We ran binary-encounter-Bethe (BEB) theory on Hartree-Fock orbitals with an ωB97M-V threshold on gaseous CF3CHFCHF2 (name: 1,1,1,2,3,3-hexafluoropropane) (remark: not checked against measurements; its ionization threshold is unsure) and found that its total ionisation cross section σ_ion for 15 eV electrons is 0.0973 Å², its total ionisation cross section σ_ion for 20 eV electrons is 0.671 Å², its total ionisation cross section σ_ion for 30 eV electrons is 3.51 Å², its total ionisation cross section σ_ion for 50 eV electrons is 7.33 Å², its total ionisation cross section σ_ion for 70 eV electrons is 9.11 Å² and its total ionisation cross section σ_ion for 100 eV electrons is 10.1 Å².

When gaseous SiCl2(thf) (name: dichloro(tetrahydrofuran)silicon) is calculated with ωB97X-D3(BJ), the zero-point energy EZP is 3.369 eV.

We ran DFT-LDA on wurtzite AlN containing 16.7 at.% lanthanum relative to total cations ((0001) film, equibiaxial strain -1%, one SQS realization (Al40La8N48), single polarization domain) (remark: the same calculation in r2SCAN+rVV10 missed its lab check) and found that its substrate-clamped piezoelectric constant d33,f in the out-of-plane direction is 3.89 pm/V.

When an O atom (bonded to 2 Ga and 1 Zn at 1.86 to 1.92 Å) in In-Ga-Zn oxide (amorphous, 1:1:2 metal atomic ratio) (pristine, quenched model 4) is calculated with LAK on r2SCAN geometries (remark: such values missed their lab check; a learned potential made the glass), the electric quadrupole coupling constant C_Q of the O-17 nucleus is 3.30 MHz.

We ran LAK on r2SCAN geometries on a Zn atom (bonded to 5 O; to 4 O without the defect; 2.81 Å from the defect) at an O vacancy holding two H (charge +2; as one H on metal and a hydroxyl; the missing O was bonded to 3 In and 1 Zn; nearest metals In at 2.0 Å, In at 2.3 Å, In at 2.4 Å, Zn at 2.4 Å and Zn at 3.0 Å) in am-InGaZnO4 (remark: such values missed their lab check; a learned potential made the glass) and found that its nuclear quadrupole coupling constant C_Q of ⁶⁷Zn is 30.9 MHz.

When the elementary step (CH3)2NNH2* + O* → CH3N(CH2)NH2* + OH* on Mo(110) is calculated with r2SCAN+rVV10//rev-vdW-DF2 (remark: not checked against measurements), the reaction energy with each species adsorbed separately is 0.28 eV.

We ran r²SCAN on a Zn atom (bonded to 4 O; 2.95 Å from the defect) at an O vacancy (charge 0; the missing O was bonded to 1 Ga and 2 Zn; nearest metals Ga at 1.6 Å, Zn at 1.7 Å, Zn at 1.7 Å, Zn at 3.0 Å and Zn at 3.2 Å) in In-Ga-Zn oxide (amorphous, 5:1:3 metal atomic ratio) (remark: such values missed their lab check; a learned potential made the glass) and found that its nuclear quadrupole coupling constant C_Q of ⁶⁷Zn is 24.0 MHz and its quadrupole asymmetry parameter η is 0.32.

We ran r2SCAN+rVV10 on one Zr atom on free-standing monolayer 1H-MoS2 with a 21.8° tilt boundary of pentagons and heptagons, with S-S bonds (remark: this method missed its lab check) and found that its −ΔE_ads at the most stable site, relative to the free atom is 7.99 eV, its energy at the penetration transition state, referenced to the free atom is -6.26 eV, its E_f at the lowest-energy site (μ_Zr = bulk Zr) is -2.03 eV, its formation energy of the pass-through transition state, referenced to bulk Zr is -0.30 eV, its most favourable site energy, adatom on the perfect sheet taken as zero is -5.03 eV and its ETS for penetration vs. adatom on the pristine sheet is -3.30 eV.

When an O atom (neighbours Zn at 1.98 Å (which has 5 O), Zn at 2.00 Å (4 O), Zn at 2.01 Å (4 O), Zn at 2.01 Å (4 O); 2.49 Å from the defect) at interstitial H (charge 0; as H on metal; nearest metals Zn at 1.8 Å, Zn at 1.8 Å, Zn at 2.7 Å, Zn at 2.9 Å and Zn at 2.9 Å) in amorphous Ga-Zn-O with Ga:Zn = 1:5 is calculated with HSE06 on r2SCAN geometries (remark: a learned potential made the glass; this form is never the stable one in HSE06), the spin-up minus spin-down s-electron count in the atomic PAW sphere is 0.004 electrons and the p component of the local spin magnetization in the PAW sphere is 0.119 electrons.

We ran PBEsol on r2SCAN+rVV10 geometries on a shorted MIM capacitor with a wurtzite Al0.67Sc0.33N(0001) dielectric and Al(111) electrodes (8 cation planes thick, ordered alloy with zigzag chains of the rarer cation, fcc Al strained to fit the film, abrupt single-domain model, with 1 N added for each outermost cation at its top interface, polarized away from the top interface) (remark: not checked against measurements; an electrode reconstructed) and found that its through-thickness electric field in the film (positive along P, negative against it) is -2.6 MV/cm.

When Cu/Cu(111), single adatom at an A-type step with alternating Cu and Sb edge atoms is calculated with transition-state theory on PBEsol with r2SCAN+rVV10's prefactor (remark: the same calculation in r2SCAN+rVV10 missed its lab check on barriers; the adatom is metastable, as it's lower once it enters or rearranges the surface; the added element's arrangement is assumed), the single-path hop rate of a step-attached adatom along the step foot at 25 °C is 1.9e+08 s⁻¹, the single-path hop rate of a step-attached adatom along the step foot at 100 °C is 1.3e+09 s⁻¹, the single-path hop rate of a step-attached adatom along the step foot at 250 °C is 1.2e+10 s⁻¹ and the single-path hop rate of a step-attached adatom along the step foot at 400 °C is 4.3e+10 s⁻¹.

When gaseous GeCl2(CO)⁻ (doublet, anion of: carbonyldichlorogermanium) is calculated with ωB97X-D3(BJ), the zero-point energy EZP is 0.220 eV, the min. harmonic vib. freq. is 34 cm^-1 and the highest harmonic frequency ω_max is 1860 cm^-1.

We ran harmonic transition-state theory on optB88-vdW//rev-vdW-DF2 on the reaction TiCl* + H* → Ti* + HCl* on Si/Ti-terminated C54-TiSi2(131) (axes a < b < c) (remark: the same calculation in rev-vdW-DF2 missed its lab check on barriers; freeing the products takes more than this barrier; no saddle, and the path may rise further; a reactant or product has no intact minimum) and found that its base-10 logarithm of the per-site forward rate constant in s⁻¹ at 200 °C and unit coverages is -9.1, its base-10 logarithm of the per-site forward rate constant in s⁻¹ at 300 °C and unit coverages is -5.1 and its base-10 logarithm of the per-site forward rate constant in s⁻¹ at 400 °C and unit coverages is -2.3.

When the bond-breaking step that turns adsorbed CH3O into adsorbed HCHO plus hydrogen adatom on Ni/Si-terminated NiSi(111) is calculated with optB88-vdW//rev-vdW-DF2 (remark: the same calculation in rev-vdW-DF2 missed its lab check), the transition-state energy relative to the adsorbed reactant is 1.66 eV.

When the gas-phase reaction Zr(NMe2)3(OMe) → Zr(NMe2)2(OMe) + NMe2 is calculated with PBE0-D3(BJ), the d_reactant(Zr-N), leaving ligand is 2.046 Å, the total Mayer-Wiberg bond order to the leaving ligand is 0.95, the relaxed force constant of the bond that breaks is 281 N/m, the q_Bader(leaving ligand) in the reactant is -0.59 e and the bond snapping energy (electronic, unrelaxed fragments) is 388 kJ mol⁻¹.

When Zn-Hf co-doped wurtzite GaN with 25% Zn and 25% Hf on the cation sites (unstressed, one Ga24Zn12Hf12N48 SQS, uniform polarity inversion across the flat-layer hexagonal state) is calculated with DFT-LDA (remark: not checked against measurements), the polarization switching barrier is 184.2 meV per formula unit, the ΔE(reversed − initial), same dopant site occupancy is -4.6 meV per formula unit and the Ps along c (ΔP/2) is 117.6 μC cm⁻².